We ran r2SCAN+rVV10 on AuIn5Se8 [C2] and found that its atomic volume is 28.1 Å³ per atom.
We ran DFT-r2SCAN on KBe$_{2}$H$_{5}$ [C2] and found that its modulus of the beryllium nuclear quadrupole coupling e²Qq/h is 0.607 MHz and its highest-frequency Be NQR line is 0.308 MHz.
We ran DFT-r2SCAN on TaNb$_{3}$Ir$_{4}$ [Pmma] and found that its electronic density of states N(E$_{F}$) with SO coupling is 0.86 per eV per atom and its cohesive energy including spin-orbit coupling is 7.10 eV/atom.
When Ruddlesden–Popper Li$_{2}$SrNb$_{2}$O$_{7}$ [I4/mmm] is calculated with DFT-r2SCAN, the energy separation between the two highest valence bands is 0.00 eV.